tetragonal Cl$_{12}$GeRb$_{4}$Rh (No. 123) by r²SCAN+rVV10 => shear modulus 9.9 GPa, Young's modulus 25.2 GPa, Poisson ratio 0.28, density 3.32 g/cm³, hydrostatic bulk modulus 18.7 GPa, universal anisotropy index 0.82
tetragonal B$_{4}$RhY (No. 139) by DFT-r2SCAN => resistivity times mean free path along worst axis 54.6 ×10⁻¹⁶ Ω m²
Zr2TiNiPd3As4 (Pm) by DFT-r2SCAN => electrons per atom (filled shells, Zr 4d) 3.1, band centre from the Fermi level (filled shells, Zr 4d) -2.99 eV, electrons per atom (filled shells, Ti 3d) 2.8, band centre from the Fermi level (filled shells, Ti 3d) -2.27 eV, electrons per atom (filled shells, Ni 3d) 8.9, band centre from the Fermi level (filled shells, Ni 3d) -2.21 eV
trigonal K$_{3}$O$_{9}$Os$_{2}$Sc (No. 164) by DFT-r2SCAN => mean Bader basin volume (K) 15.3 Å³, mean Bader basin volume (Sc) 8.3 Å³, mean Bader basin volume (Os) 9.9 Å³, mean Bader basin volume (O) 12.2 Å³
trigonal Mn$_{2}$PtTe$_{6}$ (No. 162) by r²SCAN+rVV10 => nearest neighbours (Pt–Te) 2.70 Å, nearest neighbours (Mn–Te) 2.73 Å
triclinic AmFrO$_{8}$S$_{2}$ (No. 2) by DFT-r2SCAN => magnetic moment 0.5 μB per atom
tetragonal Sb$_{18}$Zr$_{11}$ (No. 122) by DFT-r2SCAN => states at the Fermi level per eV per atom of its element (Zr 4d) 0.51, states at the Fermi level per eV per atom of its element (Sb 5s) 0.011, states at the Fermi level per eV per atom of its element (Sb 5p) 0.14
tetragonal Ir$_{3}$RhSn$_{4}$Sr$_{2}$ (No. 115) by DFT-r2SCAN => states at the Fermi level per eV per atom of its element (Sr 4d) 0.38, states at the Fermi level per eV per atom of its element (Rh 4d) 0.37, states at the Fermi level per eV per atom of its element (Ir 5d) 0.51, states at the Fermi level per eV per atom of its element (Sn 5s) 0.047, states at the Fermi level per eV per atom of its element (Sn 5p) 0.40